Relaxed structures from a DFT study of Si on C's site at the Si core of the basal 30° Shockley partial in SiC (P63mc)

They can include metastable forms and reference structures, such as a clean host or a free molecule. Learned potentials proposed many of the starting structures, and made any amorphous part.

The defect in the perfect supercell (C447Si449, charge -2), relaxed in r2SCAN:
896
Lattice="18.6574 -20.1532 -1.5388 18.6574 20.1532 1.5388 0 0 12.3107" pbc="T T T"
Si 17.759 -17.619 0
C 17.763 -15.726 -0.004
Si 15.986 -15.108 -0.003
Si 21.326 -15.107 -0.003
C 15.989 -13.22 0
C 21.324 -13.219 -0.001
Si 14.212 -12.592 0
Si 19.546 -12.59 0
Si 24.879 -12.591 0
C 14.215 -10.698 0.002
C 19.547 -10.696 0.002
C 24.879 -10.697 0.002
Si 10.662 -10.077 0.002
Si 15.992 -10.073 0.002
Si 21.324 -10.073 0.002
Si 26.655 -10.075 0.002
C 10.662 -8.189 0
C 15.992 -8.185 0
C 21.323 -8.185 0
C 26.653 -8.187 0
Si 7.11 -7.563 -0.002
Si 12.438 -7.557 -0.001
Si 17.769 -7.555 0
Si 23.099 -7.557 0
Si 28.429 -7.558 0
C 7.113 -5.668 -0.005
C 12.439 -5.663 -0.004
C 17.768 -5.662 -0.003
C 23.097 -5.662 -0.003
C 28.426 -5.664 -0.003
Si 5.337 -5.048 -0.003
Si 10.663 -5.04 -0.003
Si 15.992 -5.038 -0.003
Si 21.321 -5.038 -0.003
Si 26.65 -5.039 -0.003
Si 31.98 -5.041 -0.003
C 5.343 -3.158 -0.001
C 10.667 -3.151 -0.001
C 15.994 -3.15 -0.001
C 21.322 -3.15 -0.001
C 26.65 -3.151 0
C 31.979 -3.151 0
Si 3.567 -2.528 0.003
Si 8.892 -2.52 -0.001
Si 14.218 -2.519 0
Si 19.546 -2.519 0
Si 24.874 -2.519 0
Si 30.202 -2.52 0
C 3.631 -0.627 -0.032
C 8.899 -0.625 0.001
C 14.221 -0.626 0.003
C 19.548 -0.626 0.003
C 24.874 -0.626 0.003
C 30.199 -0.625 0.003
C 35.468 -0.626 -0.04
Si 10.672 0 0.001
Si 15.996 -0.001 0.002
Si 21.323 -0.001 0.002
Si 26.649 -0.001 0.002
Si 31.973 0 0.001
Si 20.437 -17.62 1.543
C 15.099 -15.734 1.537
C 20.432 -15.726 1.536
Si 18.652 -15.106 1.539
C 13.324 -13.224 1.538
C 18.656 -13.218 1.539
C 23.991 -13.217 1.541
Si 16.878 -12.588 1.539
Si 22.213 -12.59 1.539
C 11.55 -10.7 1.541
C 16.881 -10.695 1.541
C 22.213 -10.696 1.541
Si 13.326 -10.074 1.541
Si 18.658 -10.073 1.541
Si 23.99 -10.074 1.541
C 7.998 -8.192 1.539
C 13.327 -8.187 1.539
C 18.658 -8.185 1.539
C 23.988 -8.187 1.539
C 29.318 -8.189 1.539
Si 9.774 -7.559 1.538
Si 15.104 -7.556 1.538
Si 20.434 -7.555 1.538
Si 25.765 -7.557 1.538
C 9.775 -5.665 1.535
C 15.103 -5.662 1.535
C 20.433 -5.661 1.536
C 25.762 -5.663 1.536
C 31.091 -5.665 1.536
Si 7.999 -5.042 1.536
Si 13.327 -5.039 1.536
Si 18.656 -5.038 1.536
Si 23.985 -5.039 1.536
Si 29.315 -5.04 1.536
C 8.005 -3.153 1.538
C 13.33 -3.151 1.538
C 18.658 -3.15 1.538
C 23.986 -3.151 1.538
C 29.314 -3.151 1.539
Si 6.23 -2.522 1.539
Si 11.555 -2.52 1.539
Si 16.882 -2.519 1.539
Si 22.21 -2.519 1.539
Si 27.538 -2.519 1.539
Si 32.869 -2.519 1.539
Si 0.893 -0.62 1.543
C 6.243 -0.624 1.542
C 11.559 -0.625 1.542
C 16.884 -0.625 1.541
C 22.211 -0.626 1.541
C 27.538 -0.625 1.541
C 32.863 -0.624 1.541
Si 8.015 0.001 1.541
Si 13.334 -0.001 1.541
Si 18.66 -0.002 1.541
Si 23.987 -0.001 1.541
Si 29.313 -0.001 1.541
Si 34.64 0.001 1.542
Si 2.919 0.096 1.542
C 8.007 1.891 1.539
C 13.331 1.887 1.539
C 18.659 1.886 1.539
C 23.986 1.887 1.539
C 29.314 1.888 1.539
C 34.645 1.891 1.539
C 2.714 1.961 1.538
Si 9.782 2.52 1.538
Si 15.107 2.516 1.538
Si 20.434 2.516 1.538
Si 25.763 2.517 1.538
Si 31.091 2.519 1.539
Si 4.48 2.562 1.538
C 4.46 4.445 1.535
C 9.776 4.415 1.535
C 15.103 4.411 1.535
C 20.433 4.41 1.535
C 25.762 4.412 1.536
C 31.091 4.415 1.536
Si 8 5.041 1.536
Si 13.327 5.035 1.536
Si 18.656 5.033 1.536
Si 23.985 5.035 1.536
Si 29.314 5.038 1.536
C 7.998 6.93 1.538
C 13.326 6.923 1.538
C 18.657 6.921 1.538
C 23.988 6.923 1.538
C 29.317 6.926 1.538
Si 11.55 7.556 1.539
Si 16.88 7.551 1.539
Si 22.211 7.552 1.538
Si 27.54 7.556 1.539
C 16.881 9.444 1.541
C 22.214 9.445 1.54
C 11.55 9.45 1.541
C 27.543 9.45 1.541
Si 13.327 10.073 1.541
Si 18.658 10.066 1.54
Si 23.991 10.069 1.539
C 13.325 11.961 1.539
C 18.655 11.951 1.537
C 23.992 11.954 1.535
Si 15.101 12.589 1.538
Si 20.435 12.577 1.536
C 15.099 14.485 1.535
C 20.433 14.468 1.533
Si 18.641 15.062 1.514
C 18.632 16.927 1.502
Si 16.874 17.624 1.529
C 18.631 -18.191 1.577
Si 17.748 -17.589 3.103
C 17.755 -15.707 3.088
Si 15.98 -15.1 3.079
Si 21.322 -15.109 3.075
C 15.986 -13.215 3.078
C 21.323 -13.22 3.078
Si 14.21 -12.589 3.078
Si 19.546 -12.588 3.078
Si 24.879 -12.591 3.08
C 14.215 -10.696 3.08
C 19.548 -10.695 3.08
C 24.879 -10.697 3.081
Si 10.662 -10.077 3.08
Si 15.992 -10.073 3.08
Si 21.325 -10.073 3.08
Si 26.655 -10.075 3.08
C 10.662 -8.189 3.078
C 15.992 -8.185 3.078
C 21.323 -8.185 3.078
C 26.653 -8.187 3.078
Si 7.11 -7.563 3.078
Si 12.439 -7.557 3.077
Si 17.769 -7.555 3.077
Si 23.099 -7.556 3.077
Si 28.429 -7.558 3.077
C 7.113 -5.668 3.075
C 12.439 -5.663 3.075
C 17.768 -5.661 3.074
C 23.097 -5.662 3.074
C 28.426 -5.664 3.074
Si 5.337 -5.048 3.075
Si 10.663 -5.04 3.075
Si 15.992 -5.038 3.075
Si 21.321 -5.038 3.075
Si 26.65 -5.039 3.075
Si 31.98 -5.041 3.075
C 5.343 -3.158 3.078
C 10.667 -3.151 3.077
C 15.994 -3.15 3.077
C 21.322 -3.15 3.077
C 26.65 -3.151 3.077
C 31.98 -3.151 3.078
Si 3.567 -2.528 3.074
Si 8.892 -2.52 3.078
Si 14.218 -2.519 3.078
Si 19.546 -2.519 3.077
Si 24.874 -2.519 3.077
Si 30.202 -2.52 3.078
C 3.632 -0.627 3.116
C 8.899 -0.625 3.082
C 14.221 -0.626 3.08
C 19.548 -0.626 3.08
C 24.874 -0.626 3.08
C 30.199 -0.625 3.08
C 35.468 -0.627 3.123
Si 5.384 0.003 3.101
Si 10.672 0 3.081
Si 15.996 -0.001 3.08
Si 21.323 -0.001 3.079
Si 26.649 -0.001 3.08
Si 31.973 0 3.082
C 5.349 1.896 3.08
C 10.669 1.888 3.078
C 15.995 1.886 3.078
C 21.323 1.886 3.078
C 26.65 1.887 3.078
C 31.978 1.889 3.079
Si 7.121 2.525 3.08
Si 12.443 2.518 3.077
Si 17.77 2.517 3.077
Si 23.098 2.517 3.077
Si 28.426 2.519 3.077
Si 33.754 2.523 3.08
C 7.114 4.419 3.075
C 12.44 4.412 3.075
C 17.768 4.41 3.074
C 23.097 4.411 3.074
C 28.426 4.414 3.074
Si 10.663 5.038 3.075
Si 15.991 5.034 3.075
Si 21.321 5.034 3.075
Si 26.65 5.036 3.075
Si 31.979 5.041 3.075
Si 5.339 5.051 3.078
C 10.662 6.926 3.077
C 15.991 6.921 3.077
C 21.322 6.921 3.077
C 26.652 6.924 3.077
Si 8.886 7.559 3.078
Si 14.215 7.554 3.078
Si 19.546 7.551 3.078
Si 24.876 7.554 3.078
Si 30.205 7.559 3.078
C 14.215 9.447 3.08
C 19.547 9.444 3.08
C 24.878 9.447 3.08
C 8.886 9.453 3.08
Si 10.663 10.076 3.08
Si 15.991 10.068 3.08
Si 21.325 10.066 3.079
Si 26.655 10.073 3.08
C 15.988 11.954 3.078
C 21.326 11.952 3.078
Si 12.437 12.593 3.077
Si 17.765 12.577 3.077
Si 23.11 12.575 3.077
C 17.762 14.467 3.074
C 23.119 14.459 3.074
Si 15.99 15.108 3.075
Si 21.347 15.062 3.075
C 21.367 16.927 3.077
C 15.991 17.003 3.077
Si 19.545 17.369 3.078
Si 37.188 0.097 3.29
C 18.649 -18.255 4.623
Si 20.43 -17.63 4.617
C 15.093 -15.731 4.615
C 20.429 -15.733 4.612
Si 18.653 -15.099 4.619
C 13.322 -13.222 4.616
C 18.658 -13.214 4.618
C 23.989 -13.224 4.616
Si 16.879 -12.587 4.617
Si 22.213 -12.591 4.617
C 11.55 -10.7 4.619
C 16.881 -10.695 4.619
C 22.214 -10.697 4.619
Si 13.326 -10.074 4.619
Si 18.659 -10.072 4.618
Si 23.99 -10.074 4.619
C 7.998 -8.191 4.618
C 13.327 -8.187 4.617
C 18.658 -8.185 4.616
C 23.988 -8.186 4.617
C 29.317 -8.19 4.617
Si 9.774 -7.559 4.617
Si 15.104 -7.555 4.616
Si 20.434 -7.555 4.616
Si 25.764 -7.557 4.616
C 9.775 -5.664 4.614
C 15.103 -5.661 4.613
C 20.433 -5.661 4.613
C 25.762 -5.663 4.613
C 31.09 -5.665 4.613
Si 7.999 -5.041 4.614
Si 13.327 -5.039 4.614
Si 18.656 -5.038 4.614
Si 23.985 -5.039 4.613
Si 29.314 -5.04 4.613
C 8.004 -3.153 4.617
C 13.33 -3.151 4.616
C 18.658 -3.15 4.616
C 23.986 -3.15 4.616
C 29.313 -3.151 4.616
Si 6.23 -2.521 4.618
Si 11.555 -2.519 4.617
Si 16.882 -2.519 4.616
Si 22.21 -2.519 4.616
Si 27.538 -2.52 4.616
Si 32.862 -2.522 4.621
C 6.255 -0.626 4.635
C 11.559 -0.625 4.62
C 16.884 -0.626 4.619
C 22.211 -0.625 4.619
C 27.536 -0.625 4.619
C 32.839 -0.625 4.634
Si 2.671 0 4.621
Si 8.02 0 4.627
Si 13.334 -0.001 4.619
Si 18.66 -0.002 4.618
Si 23.987 -0.001 4.618
Si 29.311 -0.001 4.619
Si 34.603 0.003 4.645
C 2.666 1.89 4.616
C 8.007 1.889 4.619
C 13.332 1.887 4.617
C 18.659 1.886 4.616
C 23.986 1.887 4.616
C 29.313 1.888 4.617
C 34.635 1.898 4.626
Si 4.448 2.522 4.615
Si 9.782 2.519 4.618
Si 15.107 2.517 4.616
Si 20.435 2.516 4.616
Si 25.762 2.517 4.616
Si 31.089 2.52 4.617
C 4.442 4.418 4.611
C 9.776 4.414 4.614
C 15.104 4.411 4.613
C 20.433 4.41 4.613
C 25.761 4.412 4.613
C 31.089 4.416 4.613
Si 7.999 5.04 4.615
Si 13.327 5.035 4.614
Si 18.656 5.033 4.614
Si 23.985 5.035 4.614
Si 29.314 5.038 4.614
C 7.998 6.929 4.617
C 13.327 6.923 4.616
C 18.657 6.921 4.616
C 23.987 6.923 4.616
C 29.316 6.927 4.616
Si 11.55 7.556 4.617
Si 16.88 7.551 4.616
Si 22.211 7.552 4.617
Si 27.54 7.557 4.617
C 16.881 9.444 4.619
C 22.214 9.445 4.62
C 11.551 9.45 4.619
C 27.543 9.45 4.619
Si 13.327 10.073 4.619
Si 18.658 10.066 4.619
Si 23.991 10.069 4.62
C 13.325 11.961 4.617
C 18.655 11.951 4.619
C 23.992 11.954 4.62
Si 15.102 12.589 4.616
Si 20.435 12.578 4.618
C 15.099 14.485 4.614
C 20.433 14.468 4.615
Si 18.64 15.061 4.636
Si 16.874 17.624 4.627
C 0.885 -0.627 4.688
C 18.631 16.926 4.653
Si 17.761 -17.623 6.155
C 17.761 -15.728 6.152
Si 15.984 -15.107 6.152
Si 21.32 -15.112 6.152
C 15.989 -13.219 6.155
C 21.323 -13.222 6.155
Si 14.212 -12.591 6.155
Si 19.548 -12.585 6.155
Si 24.878 -12.594 6.155
C 14.216 -10.697 6.158
C 19.549 -10.693 6.158
C 24.879 -10.7 6.158
Si 10.662 -10.076 6.158
Si 15.992 -10.072 6.157
Si 21.325 -10.072 6.157
Si 26.655 -10.076 6.157
C 10.662 -8.188 6.156
C 15.992 -8.185 6.155
C 21.323 -8.185 6.155
C 26.652 -8.188 6.155
Si 7.108 -7.559 6.155
Si 12.439 -7.557 6.155
Si 17.769 -7.555 6.155
Si 23.099 -7.556 6.155
Si 28.428 -7.559 6.155
C 7.107 -5.664 6.152
C 12.439 -5.663 6.152
C 17.768 -5.661 6.152
C 23.097 -5.662 6.152
C 28.425 -5.664 6.152
Si 5.33 -5.04 6.152
Si 10.663 -5.039 6.153
Si 15.992 -5.038 6.152
Si 21.321 -5.038 6.152
Si 26.65 -5.039 6.152
Si 31.976 -5.043 6.154
C 5.332 -3.151 6.154
C 10.667 -3.151 6.156
C 15.994 -3.15 6.155
C 21.322 -3.15 6.155
C 26.649 -3.151 6.154
C 31.974 -3.154 6.157
Si 3.554 -2.518 6.154
Si 8.891 -2.52 6.156
Si 14.219 -2.519 6.155
Si 19.546 -2.519 6.155
Si 24.873 -2.519 6.155
Si 30.198 -2.52 6.157
C 3.562 -0.624 6.16
C 8.902 -0.626 6.163
C 14.222 -0.626 6.158
C 19.548 -0.626 6.158
C 24.873 -0.626 6.157
C 30.19 -0.626 6.162
C 35.526 -0.624 6.166
Si 5.341 0 6.16
Si 10.674 -0.001 6.16
Si 15.997 -0.001 6.157
Si 21.323 -0.001 6.157
Si 26.648 -0.001 6.157
Si 31.961 0.001 6.165
Si 37.307 0.003 6.191
C 5.335 1.889 6.155
C 10.669 1.888 6.157
C 15.995 1.886 6.155
C 21.323 1.886 6.155
C 26.649 1.887 6.155
C 31.971 1.891 6.159
Si 7.112 2.52 6.155
Si 12.443 2.518 6.155
Si 17.77 2.517 6.155
Si 23.098 2.517 6.155
Si 28.424 2.519 6.155
Si 33.746 2.528 6.159
C 7.108 4.415 6.152
C 12.439 4.412 6.152
C 17.768 4.41 6.152
C 23.097 4.411 6.152
C 28.425 4.414 6.152
Si 5.331 5.04 6.152
Si 10.663 5.037 6.153
Si 15.992 5.034 6.152
Si 21.321 5.034 6.152
Si 26.649 5.037 6.152
Si 31.975 5.042 6.153
C 10.662 6.926 6.155
C 15.992 6.922 6.155
C 21.322 6.921 6.155
C 26.652 6.925 6.155
Si 8.886 7.559 6.156
Si 14.215 7.554 6.155
Si 19.546 7.551 6.155
Si 24.876 7.554 6.156
Si 30.204 7.56 6.156
C 14.214 9.446 6.158
C 19.548 9.444 6.158
C 24.879 9.447 6.159
C 8.886 9.453 6.158
Si 10.662 10.075 6.158
Si 15.991 10.067 6.158
Si 21.325 10.068 6.159
Si 26.655 10.074 6.158
C 15.986 11.952 6.156
C 21.325 11.954 6.158
Si 12.436 12.593 6.155
Si 17.763 12.573 6.163
Si 23.1 12.59 6.155
C 17.754 14.457 6.168
C 23.098 14.486 6.151
Si 15.984 15.104 6.157
Si 21.319 15.109 6.15
C 15.982 16.994 6.161
C 21.32 17.004 6.151
Si 19.536 17.625 6.16
C 18.649 -18.255 7.688
Si 20.43 -17.63 7.692
C 15.093 -15.731 7.689
C 20.429 -15.733 7.691
Si 18.653 -15.099 7.686
C 13.322 -13.222 7.694
C 18.658 -13.214 7.691
C 23.989 -13.224 7.693
Si 16.879 -12.587 7.694
Si 22.213 -12.591 7.693
C 11.55 -10.7 7.697
C 16.882 -10.695 7.696
C 22.213 -10.697 7.696
Si 13.327 -10.074 7.696
Si 18.659 -10.072 7.696
Si 23.99 -10.074 7.696
C 7.997 -8.19 7.694
C 13.327 -8.187 7.694
C 18.658 -8.185 7.694
C 23.988 -8.187 7.694
C 29.316 -8.19 7.694
Si 9.773 -7.558 7.694
Si 15.104 -7.556 7.694
Si 20.434 -7.555 7.694
Si 25.764 -7.557 7.694
C 9.773 -5.663 7.691
C 15.103 -5.662 7.691
C 20.433 -5.661 7.691
C 25.762 -5.663 7.691
C 31.087 -5.667 7.691
Si 7.996 -5.04 7.691
Si 13.327 -5.039 7.691
Si 18.656 -5.038 7.691
Si 23.985 -5.039 7.691
Si 29.312 -5.041 7.691
C 7.999 -3.151 7.694
C 13.331 -3.151 7.694
C 18.658 -3.15 7.694
C 23.986 -3.15 7.694
C 29.311 -3.153 7.694
Si 6.222 -2.519 7.694
Si 11.556 -2.52 7.694
Si 16.882 -2.519 7.694
Si 22.21 -2.519 7.694
Si 27.535 -2.52 7.694
Si 32.863 -2.521 7.694
C 0.889 -0.627 7.697
C 6.229 -0.625 7.697
C 11.563 -0.626 7.697
C 16.885 -0.625 7.697
C 22.211 -0.626 7.697
C 27.531 -0.626 7.697
C 32.858 -0.625 7.697
Si 2.669 -0.001 7.696
Si 8.007 -0.001 7.696
Si 13.336 -0.001 7.696
Si 18.66 -0.002 7.696
Si 23.987 -0.002 7.696
Si 29.304 0 7.696
Si 34.634 0.002 7.697
C 2.664 1.89 7.694
C 8.002 1.888 7.694
C 13.332 1.887 7.694
C 18.659 1.886 7.694
C 23.986 1.886 7.694
C 29.309 1.889 7.695
C 34.639 1.895 7.694
Si 4.444 2.518 7.694
Si 9.778 2.518 7.694
Si 15.107 2.517 7.694
Si 20.435 2.516 7.694
Si 25.762 2.517 7.694
Si 31.084 2.522 7.694
C 4.44 4.415 7.69
C 9.774 4.413 7.691
C 15.104 4.411 7.691
C 20.433 4.41 7.691
C 25.761 4.412 7.691
C 31.086 4.417 7.691
Si 7.997 5.038 7.691
Si 13.327 5.036 7.691
Si 18.656 5.033 7.691
Si 23.985 5.035 7.691
Si 29.311 5.039 7.692
C 7.997 6.927 7.694
C 13.327 6.924 7.694
C 18.657 6.921 7.694
C 23.987 6.923 7.694
C 29.315 6.928 7.694
Si 11.551 7.556 7.694
Si 16.88 7.552 7.694
Si 22.211 7.553 7.694
Si 27.54 7.557 7.694
C 11.55 9.45 7.697
C 16.882 9.445 7.697
C 22.214 9.446 7.697
C 27.543 9.451 7.697
Si 13.326 10.072 7.696
Si 18.66 10.066 7.698
Si 23.989 10.073 7.697
C 13.323 11.96 7.695
C 18.658 11.952 7.697
C 23.989 11.962 7.695
Si 15.1 12.588 7.695
Si 20.433 12.589 7.694
C 15.094 14.482 7.693
C 20.43 14.485 7.69
Si 18.649 15.103 7.694
C 18.649 16.993 7.698
Si 16.872 17.63 7.697
Si 17.748 -17.589 9.207
C 17.755 -15.707 9.216
Si 15.98 -15.1 9.226
Si 21.322 -15.109 9.229
C 15.986 -13.215 9.232
C 21.323 -13.22 9.232
Si 14.211 -12.589 9.233
Si 19.546 -12.588 9.233
Si 24.879 -12.591 9.231
C 14.215 -10.696 9.235
C 19.548 -10.695 9.235
C 24.879 -10.698 9.234
Si 10.662 -10.076 9.235
Si 15.992 -10.073 9.235
Si 21.325 -10.073 9.235
Si 26.655 -10.075 9.235
C 10.662 -8.188 9.233
C 15.992 -8.185 9.233
C 21.323 -8.185 9.233
C 26.653 -8.188 9.233
Si 7.108 -7.559 9.232
Si 12.439 -7.557 9.232
Si 17.769 -7.555 9.233
Si 23.099 -7.556 9.232
Si 28.429 -7.559 9.233
C 7.107 -5.664 9.229
C 12.439 -5.663 9.229
C 17.768 -5.662 9.23
C 23.097 -5.662 9.23
C 28.425 -5.664 9.23
Si 5.33 -5.04 9.23
Si 10.663 -5.039 9.23
Si 15.992 -5.038 9.23
Si 21.321 -5.038 9.23
Si 26.649 -5.039 9.23
Si 31.976 -5.043 9.229
C 5.332 -3.151 9.233
C 10.667 -3.151 9.232
C 15.994 -3.15 9.232
C 21.322 -3.15 9.233
C 26.649 -3.151 9.233
C 31.974 -3.154 9.231
Si 3.554 -2.518 9.234
Si 8.891 -2.52 9.232
Si 14.219 -2.519 9.233
Si 19.546 -2.519 9.233
Si 24.873 -2.519 9.233
Si 30.198 -2.52 9.232
C 3.562 -0.624 9.235
C 8.902 -0.626 9.231
C 14.222 -0.626 9.236
C 19.548 -0.626 9.236
C 24.873 -0.626 9.236
C 30.19 -0.626 9.232
C 35.526 -0.625 9.228
Si 5.341 0 9.233
Si 10.674 -0.001 9.233
Si 15.997 -0.001 9.235
Si 21.323 -0.001 9.235
Si 26.647 -0.001 9.236
Si 31.961 0.001 9.228
Si 37.307 0.003 9.202
C 5.335 1.889 9.233
C 10.669 1.888 9.232
C 15.995 1.886 9.233
C 21.323 1.886 9.233
C 26.649 1.887 9.234
C 31.971 1.891 9.23
Si 7.112 2.52 9.232
Si 12.443 2.518 9.232
Si 17.77 2.517 9.232
Si 23.098 2.517 9.233
Si 28.424 2.52 9.233
Si 33.745 2.527 9.229
C 7.108 4.415 9.229
C 12.439 4.412 9.229
C 17.768 4.41 9.23
C 23.097 4.411 9.23
C 28.425 4.414 9.23
Si 5.331 5.04 9.23
Si 10.663 5.037 9.229
Si 15.992 5.034 9.23
Si 21.321 5.034 9.23
Si 26.649 5.037 9.23
Si 31.975 5.043 9.229
C 10.662 6.926 9.232
C 15.992 6.922 9.232
C 21.323 6.921 9.232
C 26.651 6.925 9.233
Si 8.886 7.559 9.232
Si 14.216 7.554 9.233
Si 19.547 7.551 9.233
Si 24.876 7.556 9.233
Si 30.204 7.56 9.233
C 14.216 9.448 9.236
C 19.549 9.443 9.236
C 24.878 9.45 9.235
C 8.886 9.452 9.235
Si 10.662 10.075 9.235
Si 15.992 10.07 9.235
Si 21.325 10.071 9.235
Si 26.654 10.075 9.235
C 15.99 11.957 9.233
C 21.323 11.96 9.233
Si 12.435 12.592 9.233
Si 17.767 12.586 9.232
Si 23.1 12.593 9.232
C 17.761 14.48 9.23
C 23.097 14.489 9.229
Si 15.984 15.107 9.23
Si 21.319 15.112 9.23
C 15.982 16.997 9.233
C 21.32 17.002 9.232
Si 19.54 17.63 9.233
C 18.632 -18.192 10.734
C 0.885 -0.626 10.706
Si 34.603 0.003 10.747
Si 20.437 -17.62 10.766
C 15.099 -15.734 10.768
C 20.432 -15.727 10.767
Si 18.652 -15.105 10.766
C 13.324 -13.224 10.771
C 18.656 -13.218 10.771
C 23.991 -13.217 10.768
Si 16.878 -12.589 10.772
Si 22.213 -12.589 10.771
C 11.55 -10.7 10.774
C 16.881 -10.696 10.774
C 22.213 -10.696 10.774
Si 13.327 -10.074 10.774
Si 18.658 -10.073 10.774
Si 23.99 -10.074 10.773
C 7.998 -8.191 10.771
C 13.327 -8.187 10.772
C 18.658 -8.185 10.772
C 23.988 -8.187 10.772
C 29.317 -8.19 10.772
Si 9.774 -7.559 10.771
Si 15.104 -7.556 10.771
Si 20.434 -7.556 10.771
Si 25.764 -7.557 10.771
C 9.775 -5.664 10.768
C 15.103 -5.662 10.768
C 20.433 -5.661 10.768
C 25.762 -5.663 10.769
C 31.09 -5.665 10.769
Si 7.999 -5.041 10.768
Si 13.327 -5.039 10.769
Si 18.656 -5.038 10.769
Si 23.985 -5.039 10.769
Si 29.314 -5.04 10.769
C 8.004 -3.153 10.77
C 13.33 -3.151 10.771
C 18.658 -3.15 10.771
C 23.986 -3.151 10.772
C 29.313 -3.151 10.772
Si 6.23 -2.521 10.77
Si 11.555 -2.519 10.771
Si 16.882 -2.519 10.772
Si 22.21 -2.519 10.772
Si 27.538 -2.52 10.772
Si 32.862 -2.522 10.767
C 6.255 -0.626 10.759
C 11.559 -0.625 10.774
C 16.884 -0.626 10.774
C 22.211 -0.626 10.775
C 27.536 -0.625 10.775
C 32.839 -0.626 10.76
Si 2.671 0 10.773
Si 8.02 0 10.766
Si 13.334 -0.001 10.774
Si 18.66 -0.002 10.774
Si 23.987 -0.001 10.774
Si 29.311 -0.001 10.774
C 2.666 1.89 10.772
C 8.007 1.889 10.769
C 13.332 1.887 10.771
C 18.659 1.886 10.772
C 23.986 1.887 10.772
C 29.313 1.888 10.772
C 34.635 1.897 10.763
Si 4.448 2.522 10.772
Si 9.782 2.519 10.77
Si 15.107 2.517 10.771
Si 20.435 2.516 10.771
Si 25.762 2.517 10.772
Si 31.089 2.52 10.771
C 4.442 4.418 10.77
C 9.776 4.414 10.767
C 15.103 4.411 10.768
C 20.433 4.41 10.768
C 25.761 4.412 10.769
C 31.089 4.416 10.769
Si 7.999 5.04 10.767
Si 13.327 5.036 10.769
Si 18.656 5.033 10.769
Si 23.985 5.035 10.769
Si 29.314 5.039 10.769
C 7.998 6.929 10.77
C 13.327 6.924 10.771
C 18.657 6.921 10.771
C 23.987 6.923 10.771
C 29.316 6.927 10.771
Si 11.55 7.556 10.771
Si 16.88 7.552 10.772
Si 22.211 7.553 10.771
Si 27.54 7.557 10.772
C 11.55 9.45 10.774
C 16.882 9.445 10.774
C 22.214 9.446 10.773
C 27.543 9.451 10.774
Si 13.327 10.073 10.774
Si 18.659 10.066 10.773
Si 23.99 10.073 10.773
C 13.323 11.96 10.772
C 18.658 11.952 10.769
C 23.989 11.962 10.771
Si 15.099 12.588 10.771
Si 20.433 12.589 10.771
C 15.094 14.482 10.766
C 20.43 14.485 10.768
Si 18.65 15.103 10.766
C 18.648 16.993 10.768
Si 16.872 17.63 10.769
Si 37.189 0.096 12.105
Si 5.383 0.002 12.292
C 5.349 1.896 12.308
C 10.669 1.888 12.31
C 15.995 1.886 12.311
C 21.322 1.886 12.311
C 26.65 1.887 12.311
C 31.978 1.889 12.31
Si 7.122 2.525 12.307
Si 12.443 2.518 12.31
Si 17.77 2.517 12.31
Si 23.098 2.517 12.31
Si 28.426 2.519 12.311
Si 33.754 2.524 12.308
C 7.114 4.419 12.306
C 12.439 4.412 12.307
C 17.768 4.41 12.307
C 23.097 4.411 12.307
C 28.426 4.414 12.308
Si 10.663 5.038 12.307
Si 15.992 5.034 12.308
Si 21.321 5.034 12.307
Si 26.65 5.036 12.308
Si 31.979 5.04 12.308
Si 5.339 5.051 12.304
C 10.662 6.926 12.31
C 15.991 6.922 12.31
C 21.322 6.921 12.31
C 26.652 6.924 12.31
Si 8.886 7.559 12.31
Si 14.215 7.554 12.311
Si 19.546 7.551 12.31
Si 24.876 7.554 12.31
Si 30.205 7.559 12.311
C 14.214 9.446 12.313
C 19.548 9.444 12.312
C 24.879 9.447 12.312
C 8.886 9.453 12.313
Si 10.662 10.075 12.313
Si 15.991 10.067 12.312
Si 21.325 10.068 12.311
Si 26.655 10.074 12.312
C 15.986 11.953 12.31
C 21.325 11.954 12.308
Si 12.436 12.593 12.31
Si 17.763 12.573 12.303
Si 23.1 12.59 12.31
C 17.754 14.458 12.291
C 23.098 14.486 12.308
Si 15.984 15.104 12.303
Si 21.319 15.109 12.309
C 15.982 16.994 12.304
C 21.32 17.004 12.313
Si 19.536 17.624 12.306
